First-principles data

crystal  symmetry  system  method  remark  result
ordered Hf$_{0.5}$Zr$_{0.5}$O$_2$  #7  Al$_{\mathrm{Hf}}$–Ti$_{\mathrm{Hf}}$ center, polar orthorhombic phase, Hf and Zr in alternate (001) planes, charge 0, spin 1/2, about C1 symmetry, nucleus: Al with 6 O at 1.87 to 2.02 Å, part of the defect, 1.87 Å from the atom with the most spin  r²SCAN on HSE06 geometries  a lower, rearranged state exists; the isotropic part lacks core polarization  ²⁷Al isotropic hyperfine coupling constant -28.5 MHz; ²⁷Al dipolar hyperfine coupling b (A$_∥$ = a$_{iso}$ + 2b) 1.05 MHz
reaction Al(CH3CH(CH2)CH3)2(acac)* → Al(CH3CH(CH2)CH3)2* + acac* on Al/Cu-terminated θ-CuAl2(101)  -  acac: acetylacetonate  harmonic transition-state theory on rev-vdW-DF2  this method missed its lab check on barriers  common logarithm of the rate constant of the back reaction in s⁻¹ per site, at 300 °C and unit coverages 10.8; log10 γ at 300 °C, γ = reaction probability per gas-surface collision 0.0
the gas-phase ion-pair formation e⁻ + Fe(CO)4(NMe3) → Fe(CO)3(NMe3)⁻ + CO⁺ + e⁻  -  -  PBE0-D3(BJ)//ωB97X-D3(BJ)  not checked against measurements; the double hybrid and the other functionals disagree  0 K thermochemical threshold energy 14.34 eV
single Hf adatom on bare CoSi2(111), ending in a Si-Co-Si trilayer  -  -  transition-state theory on r²SCAN+rVV10  this method missed its lab check on barriers  single-path hopping rate in the most favourable direction at 25 °C 7.7e-18 s⁻¹; single-path hopping rate in the most favourable direction at 100 °C 7.2e-12 s⁻¹; single-path hopping rate in the most favourable direction at 250 °C 4.5e-05 s⁻¹; single-path hopping rate in the most favourable direction at 400 °C 0.27 s⁻¹
hydroxylated α-cristobalite SiO$_2$(101) with 4.9 single silanols per nm²  -  etch step (*O)3SiF + HF(g) + HF(g) → (*O)2SiF2 + *OH + HF(g) (HF breaking the Si-O back bond, with a second HF as the proton's relay), simulation cell with a 1.63 nm² cross-section parallel to the surface  HSE06-D3(BJ)//r²SCAN+rVV10  r2SCAN+rVV10 missed its lab check on barriers  activation energy E$_a$, referenced to the adsorbed state 1.59 eV; transition-state energy vs. reactants at infinite separation 0.37 eV; reverse activation barrier relative to the adsorbed products 0.50 eV
c-indium oxide  -  Mo$_{\mathrm{In}}$–V$_{\mathrm{In}}$ center, charge +1, spin 1/2, on the In site with 6 O at a mean 2.18 Å and the In site with 6 O at a mean 2.19 Å, about C1 symmetry, nucleus: O with 4 In at 2.16 to 2.22 Å, 2.66 Å from the atom with the most spin  r²SCAN on HSE06 geometries  this charge is never the stable one; the sign means little, as η is near 1  eQV_zz/h at the ¹⁷O nucleus -1.53 MHz
α-Al2O3  R-3c  F on O's site next to Hf on Al's site, charge +1, spin 1/2, about C1 symmetry, nucleus: O with 4 Al at 1.88 to 2.04 Å, 3.03 Å from the atom with the most spin  HSE06 hybrid DFT  -  a$_{iso}$(¹⁷O) -31.8 MHz; anisotropic ¹⁷O hyperfine coupling constant b (A∥ = a + 2b) -2.87 MHz; eQV_zz/h at the ¹⁷O nucleus 2.43 MHz; η$_{EFG}$ 0.24; ∫(ρ↑ − ρ↓) dV over the atom's Voronoi cell 0.026 electrons; PAW-sphere s spin population of the atom 0.003 electrons
O interstitial near the Al$_2$O$_3$/4H-SiC(0001) interface  -  5.2 Å into a-Al$_2$O$_3$ from interface 2 (C-face 4H-SiC(000$\bar{1}$)/Al$_2$O$_3$), coordinated by 2 Al in charge state 0, by 3 Al in charge state -2  TASK  one site in one model; shallow levels aren't counted; its depth differs with its charge  charge state of lowest formation energy for E$_F$ from E$_v$ to E$_c$ of 4H-SiC -2 e
N$_2$O(ads) → NO(ads) + N(ads) on Mo(110) at a CO precoverage of 10.7 nm⁻²  -  1.12 nm² of surface per periodic cell  RPBE//rev-vdW-DF2  not checked against measurements; an adsorbed state may be short-lived  reaction energy at infinite separation of the adsorbed species -1.32 eV
Ge(100)-(2×1) with two H atoms per dimer, one at each end  -  Mg atom (in C5H5Mg; bonded to 5 C, and to Ge of the surface) of the adsorbed product of the step Ge-H* + MgCp2 → Ge-Mg(C5H5)* + CpH, adsorbed at a surface density of 0.78 × 10¹⁴ per cm²  r²SCAN+rVV10  the product may have lower forms  bonded Mg–C distance 2.30 Å; distance from adsorbate Mg to the bonded surface Ge atom 2.56 Å; height relative to the topmost heavy atom of the surface before adsorption 2.5 Å
amorphous ternary oxide containing indium and gallium in a mole ratio of 1 to 1  -  O atom (of a hydroxyl; neighbours Ga at 1.83 Å (which has 4 O), In at 2.16 Å (6 O), In at 2.26 Å (7 O); H at 1.110 Å; 1.11 Å from the defect) at interstitial H (charge +1; as a hydroxyl; nearest metals Ga at 2.4 Å, Ga at 2.5 Å, In at 2.6 Å, In at 2.6 Å and In at 2.7 Å), 1 eV broadening applied, energy calibrant: measured ZnO peak  r²SCAN with a full core hole  not checked against measurements; a learned potential made the glass  absolute height of the 1st of 3 peaks in the oxygen K-edge absorption spectrum 1.02 Mb; maximum cross-section σ$_{max}$ of O K-edge absorption peak 2 of 3 0.80 Mb; O K-edge XANES intensity at the top of peak 3 of 3 (as a cross section) 1.39 Mb
m-phase HfO$_2$(001) on an amorphous SiO$_2$ layer  -  Hf atom (bonded to 5 O at 1.95 to 2.12 Å; 2.1 Å from the defect's centre; 1.7 Å into the monoclinic HfO2 from the interface) at an O vacancy (charge +2; 0.8 Å into the monoclinic HfO2 from the interface) in a stack  HSE06 hybrid DFT  one small model of the interface  Hf IAO charge (ground state) 1.56 e
Al(N(CH3)2)(iPr-amd) adsorbed on Al/Cu-terminated η2-CuAl(001) (axes b < c < a)  -  iPr-amd: N,N'-diisopropylacetamidinate  rev-vdW-DF2  this method missed its lab check  formation energy taking Al(s), CH$_4$(g), NH$_3$(g) and H$_2$(g) as the reference states 5.37 eV
NF3 adsorbed on bare Pd(111)  -  coverage 0.95 per nm², intact  rev-vdW-DF2  the same calculation in r2SCAN+rVV10 missed its lab check; at best metastable, as a reacted form is lower in r2SCAN+rVV10  E$_{slab}$+ads − E$_{slab}$ − E$_{ads}$,free -0.25 eV
O vacancy near the Al$_2$O$_3$/In-terminated InP(001) interface  -  5.8 Å into the amorphous Al2O3 from interface 2, the lower cation-terminated (001) face of InP against Al2O3, at a site bonded to 3 Al  HSE06 hybrid DFT  one site in one model; this method missed its lab check  Fermi-contact term A$_{iso}$ for Al-27, atom of highest spin density, q = +1 456.3 MHz
homogeneous gas-phase protolytic reaction between SiHF$_3$ and H$_2$ producing SiH$_2$F$_2$ and HF  -  -  ωB97M-V//ωB97X-D3(BJ)  -  Eckart tunneling coefficient of the highest-lying transition state at 100 °C 2.2; Eckart tunneling coefficient of the highest-lying transition state at 200 °C 1.6; Eckart tunneling coefficient of the highest-lying transition state at 300 °C 1.4; Eckart tunneling coefficient of the highest-lying transition state at 400 °C 1.3
the reactant complex of the gas-phase protolysis NbH3Cp2 + HCOOH → NbH3(HCOO)Cp + CpH  -  singlet  ωB97X-D3(BJ)  -  molar entropy at 298 K and 1 bar referenced to the isolated reactants -152.4 J/(mol K); total Hirshfeld charge of the reactant 1 fragment 0.06 e
amorphous multicomponent oxide with In, Ga and Zn cations in a mole ratio of 3:2:1  -  O atom (bonded to 3 Ga and 1 Zn; 2.68 Å from the defect) at interstitial H (charge -1; as H on metal; nearest metals In at 1.8 Å, Ga at 2.0 Å, Zn at 2.0 Å, Ga at 2.8 Å and Ga at 3.1 Å)  HSE06 on r²SCAN geometries  such values missed their lab check; a learned potential made the glass; usually not the lowest form at this charge  ¹⁷O QCC (C_Q) -1.97 MHz
reaction Ni(EtCp)2(g) + SiH3CH3(g) → NiSi(s) + 2 cyclo[C(CHCH3)CHCHCHCH](g) + 1/2 C2H4(g) + 3 H2(g)  -  -  RPBE//rev-vdW-DF2  this method missed its lab check, putting depositions too far uphill  ZPE-uncorrected reaction energy (electronic energies only) 1.01 eV; Gibbs free energy change at 200 °C for gaseous reactants and products each at 1 bar -1.57 eV; Gibbs free energy change at 300 °C for gaseous reactants and products each at 1 bar -2.01 eV; Gibbs free energy change at 400 °C for gaseous reactants and products each at 1 bar -2.47 eV
ZrSiO4  I41/amd  Al on Si's site, charge 0, spin 1/2, about Cs symmetry, nucleus: Si with 4 O at 1.62 to 1.63 Å, 3.3 Å from the atom with the most spin  DD-PBE0 on HSE06 geometries  a lower, rearranged state exists  ∫(ρ↑ − ρ↓) dV over the atom's Voronoi cell -0.001 electrons
hydroxylated monoclinic HfO2(-111), with 2.3 terminal OH, 2.3 bridging OH and 2.3 H2O per nm²  -  reaction O-H* + SiH(NMe2)3 → O-SiH(NMe2)2* + HNMe2 (first ligand exchange), 1.31 nm² cell  ωB97M-V//r²SCAN+rVV10  r2SCAN+rVV10 missed its lab check on barriers  kinetic barrier, largest minimum-to-TS energy rise 0.63 eV; saddle-point energy relative to the separated reactants -0.28 eV; reverse activation energy, taken as the largest rise from a minimum to a saddle point 1.34 eV; overall activation energy, largest rise from any state to a later one, with desorption included 0.63 eV
Ni(CH3N(CH3)CH2CHN(CH3)CH3)Cl2 adsorbed on Al-terminated NiAl(100)  -  -  rev-vdW-DF2  some starts fell apart, so it may be short-lived  d$_{min}$(Ni–Al), adsorbate Ni to surface Al 2.36 Å; shortest bond between an Ni atom of the adsorbate and an Ni atom of the surface 2.71 Å; d$_{min}$(N–Al), adsorbate N to surface Al 2.08 Å; d$_{min}$(C–Al), adsorbate C to surface Al 2.12 Å; d$_{min}$(Cl–Al), adsorbate Cl to surface Al 2.26 Å; r$_{max}$(C–N), adsorbate-internal bonds 1.54 Å
gallium phosphide  -  Si$_{\mathrm{Ga}}$–V$_{\mathrm{P}}$ center, charge 0, atom: Ga with 3 P at 2.40 to 2.55 Å and 1 Ga at 2.77 Å, 1.9 Å from the defect  HSE06 ΔSCF on r²SCAN geometries  such values missed their lab check, which had only other elements; one k-point can split like atoms by about 0.3 eV  ΔE$_B$(Ga 2p) relative to the perfect crystal -0.28 eV
clean (11$\bar{2}$0) face of InN  -  reaction AlCl3(g) → AlCl2* + Cl* (dissociative adsorption; AlCl2 goes to the In atom and Cl to the N atom) at two bonded surface atoms (bare In and bare N), cell cross-section 1.40 nm² parallel to the surface  transition-state theory on r²SCAN+rVV10  this method missed its lab check on barriers; a lower path may exist  log10(k/s⁻¹) from the adsorbed state at 400 °C -11.1; log10(k/s⁻¹) from the adsorbed state at 550 °C -6.4; log10(k/s⁻¹) from the adsorbed state at 700 °C -3.2
tetragonal magnesium fluoride  #136  rutile-type structure, uniaxial tension along [001], other stresses relaxed  r2SCAN meta-GGA  past the first instability in r2SCAN  strain energy at 35% tensile strain 378.1 meV per atom; strain energy at 37.5% tensile strain 413.8 meV per atom; strain energy at 40% tensile strain 448.9 meV per atom
Mo(110)/BCC Ta(110) coincidence interface doped with Ar  -  0.63 nm² of interface per solute atom, supercell with 9:8 surface cells, rotation angle 19.5°, in-plane strains in Ta of 1.1% and 1.1%  DFT (PBEsol)  the same calculation in r2SCAN missed its lab check; an idealized interface, with no sites tried inside the Ta; an atom of the conductor has entered the other material  change in ideal work of separation per segregant atom, Rice-Wang thermodynamic model, segregant on the Mo fracture surface (negative if embrittling) -7.94 eV
bare Ni(111)  -  ordered monolayer of the amine C12H27N (R-NH2 → RNH2*, R = dodecyl), 3.85 molecules per nm², 1 per cell  optB88-vdW on rev-vdW-DF2 geometries  this kind of calculation missed its lab check; such changes were mostly too negative; noisy by about 0.05 eV  work function change upon coating -2.69 eV
uncovered (0001) face of ruthenium  -  N atom (in C8H24N4Ta; bonded to 2 C and Ta, and to Ru of the surface; one of 3 alike) of the adsorbed product of the step Ta(NMe2)5 → Ta(NMe2)4* + NMe2*, adsorbed at a surface density of 0.99 × 10¹⁴ per cm²  r²SCAN ΔSCF on r²SCAN+rVV10 geometries  not checked against measurements; the product may have lower forms  core-level N 1s binding-energy shift (relative to N bonded to 2 C and Ta in gaseous Ta(NMe2)5, a mean over 5 such atoms, after adding the adsorbate-free surface's work function) 1.22 eV; initial-state part of the N 1s shift (relative to N bonded to 2 C and Ta in gaseous Ta(NMe2)5, a mean over 5 such atoms, after adding the adsorbate-free surface's work function) 3.38 eV; final-state (screening) part of the N 1s shift (relative to N bonded to 2 C and Ta in gaseous Ta(NMe2)5, a mean over 5 such atoms, after adding the adsorbate-free surface's work function) -2.16 eV
the second intermediate in the aqueous cleavage of the Si-O bond of Si(OSiH3)(OH)F-OSiH3 (a cluster model of SiO2) by two HF  -  3 further explicit waters, etchant at 1 mol/L, its parts already together, associative path; at this point: adduct  B3LYP-D4/C-PCM  -  Si–O distance to the leaving group 1.866 Å
rhodium adatom on magnesium (0001)  -  -  RPBE  the same calculation in r2SCAN+rVV10 missed its lab check on metal adatoms  ΔE$_{ads}$ from the free atom (negative = exothermic) -4.023 eV
β-gallium oxide  #12  point defect Sr$_{\mathrm{Ga}}$, charge +1, spin 1, on the Ga site with 6 O at a mean 2.00 Å, about Cs symmetry, nucleus: Ga with 6 O at 1.93 to 2.07 Å, 2.07 Å from the atom with the most spin, mean of 2 alike  PBEsol on HSE06 geometries  a lower, rearranged state exists; the isotropic part lacks core polarization  ⁶⁹Ga isotropic hyperfine coupling -14.8 MHz; anisotropic part (A∥ − a$_{iso}$)/2 of the ⁶⁹Ga hyperfine interaction 0.26 MHz
Cu2Al3  P-3m1  interstitial N, having pushed one Cu off its site  r2SCAN meta-GGA  -  Δr(N, nearest ideal Cu site) 1.43 Å